formula, symmetry, case, functional, remark, result
"hydroxylated monoclinic ZrO2(-111), with 4.5 bridging OH per nm²", -, "MoCl5 adsorbed on a full inhibitor layer of (dimethylamino)trimethylsilane (bound by SiMe3(NMe2) + H* → SiC3H9* + C2H7N; 3.0 per nm²), less one molecule per cell,, 1.33 nm² cell", HSE06-D3(BJ)//r2SCAN+rVV10, not checked against measurements; includes a rearrangement of the surface, "molecular adsorption energy, E(surface + molecule) − E(surface) − E(molecule) -2.33 eV"
amorphous In-Zn-O with In:Zn = 1:3, -, "Zn atom (bonded to 4 O; 3.92 Å from the defect) at an O vacancy (charge 0; the missing O was bonded to 1 In and 3 Zn; nearest metals Zn at 1.6 Å, Zn at 1.8 Å, In at 1.9 Å, Zn at 3.1 Å and Zn at 3.2 Å)", LAK on r2SCAN geometries, such values missed their lab check; a learned potential made the glass; it may ionize in a larger cell, ⁶⁷Zn C_Q 28.1 MHz
"Co–Nb pair (neutral atoms, isolated)", -, "lowest electronic state found, relative to the separated-atom limit", scalar-relativistic ωB97M-V, not checked against measurements, V(r = 2 Å) -0.920 eV
elementary step SiH_ad → H_ad + Si_ad on the Mo(110) surface in the presence of 7.1 coadsorbed SiCl per nm², -, supercell area of 1.12 nm², RPBE//rev-vdW-DF2, "the barrier may be far too high, as the top wasn't joined to the reactant; no saddle, as the path falls straight to the products", peak energy of the proposed reaction pathway with respect to the adsorbed reactant 1.85 eV; height of the proposed path's energy maximum above the individually adsorbed products 1.07 eV
isolated slab with 4 metal-atom layers built from bulk ferroelectric Pca21 HfO2 in the (010) orientation, -, "polar axis [001], no adsorbates", PBEsol on r2SCAN+rVV10 geometries, not checked against measurements, energy of the parent bulk crystal relative to the bulk monoclinic (P21/c) phase 60.0 meV per cation
gaseous Si(NMe2)3(OEt), -, name: tris(dimethylamino)(ethoxy)silane, ωB97M-V//ωB97X-D3(BJ), not checked against measurements, ionization energy without geometry relaxation 7.87 eV; adiabatic ionization potential 7.26 eV
gaseous Fe(CO)3(NH3), -, name: amminetricarbonyliron, ωB97M-V//ωB97X-D3(BJ), spin-contaminated, proportion of Fe 3d character in the extra electron's orbital in the optimised anion structure 58 %; proportion of C 2p character in the extra electron's orbital in the optimised anion structure 22 %; proportion of O 2p character in the extra electron's orbital in the optimised anion structure 11 %; excess-electron MO fraction outside the free atoms' occupied AO shells (optimized anion) 6 %; RMS radius of the excess-electron orbital in the relaxed anion 1.6 Å
HfZrO4, P21, "Si on O's site, an ordered alloy, on the 2a site with 2 Zr + 1 Hf + 1 O neighbours at a mean 2.21 Å", HSE06, a charge may not be stable; the host's gap may be too narrow, ε(+1/+2) − E_v 3.96 eV; E_c − ε(+1/+2) 1.78 eV; ε(0/+1) − E_v 3.99 eV; E_c − ε(0/+1) 1.76 eV